Calculated properties

An O atom (neighbours Zn at 2.06 Å (which has 4 O), In at 2.14 Å (6 O), In at 2.28 Å (6 O), In at 2.28 Å (6 O); 2.49 Å from the defect) at interstitial H (charge -1; as H on metal; nearest metals Zn at 1.7 Å, In at 1.9 Å, In at 2.7 Å, In at 3.1 Å and In at 3.2 Å) in amorphous In-Zn-O with In:Zn = 2:1 was studied in DFT-r2SCAN (remark: such values missed their lab check; a learned potential made the glass; usually not the lowest form at this charge), where its C_Q (e²qQ/h) of ¹⁷O equals 3.07 MHz and its quadrupolar asymmetry parameter ηQ equals 0.56.
Within a mean-field microkinetic model on optB88-vdW//rev-vdW-DF2 (worse than guessing on published processes), thermal ALD of Al3Ti on Al-terminated Al3Ti(110) from Ti(N(CH3)2)3Cp, then Al(CH3)2Cl, then H2 (doses: 10 Pa for 2 s then 100 Pa for 10 s then 100 Pa for 10 s, with 5 s purges) (remark: this model missed its lab check; the model has no sink for the precursor's carbon, so any that stays limits growth; saturation is unsure, as dense layers rebuild the surface; no growth of Al3Ti, with solid TiC favoured; that may be false, as this functional puts deposition too far uphill; not yet steady) is found to have a net growth per cycle (GPC) of Al at 200 °C of -0.018 atoms/nm² and a net growth per cycle (GPC) of Ti at 200 °C of -0.0053 atoms/nm².